Computed values

Within GGA-PBEsol, ordered Ga0.5Al0.5N in R3m, rhombohedral (+0.75% uniaxial strain along [11-20]) is found to have a strain energy of 0.550 meV/atom and a uniaxial stress σ (positive in tension) of 2.205 GPa.
LuHfNbAl in Pmm2, orthorhombic was studied in PET-MAD-S 1.6 (machine-learned potential), where its volume equals 20.7 Å^3/atom.
ordered Ca0.5Sr0.5TiO3 in Fm-3m, cubic was studied in GGA-PBEsol, where its lowest q = 0 optical phonon frequency ν_opt (minus sign if imaginary) equals -166.0 cm-1.
Within GGA-PBEsol, AuIn4 in C2/m, monoclinic (-0.8% uniaxial strain along [010]) is found to have a longest Au bond length in the first coordination shell of 2.806 Å and an average transverse strain of 0.217 %.
MnFeCoNi5 in P4/mmm, tetragonal (on the lattice of MnFePtNi5) was studied in WC (remark: doubtful), where its magnetic moment equals 1.31 μ_B/atom.
Cu6AlGe in Pmm2, orthorhombic was studied in r²SCAN+D3(BJ) (remark: doubtful: it includes the strain energy of another functional's geometry), where its formation enthalpy equals -0.10 eV/atom.
ordered Ba0.5Ca0.5ZrO3 in P4/mmm, tetragonal (on the lattice of BaSrZr2O6) was studied in GGA-PBEsol, where its average nearest-neighbor distance equals 2.238 Å and its mean Ca-site bond distance (CN = 12) equals 2.902 Å.
Within GGA-PBE, CsInI2 in P-3m1 (remark: without LO-TO splitting) is found to have a maximum zone-center phonon frequency (no LO-TO splitting) of 72 cm-1.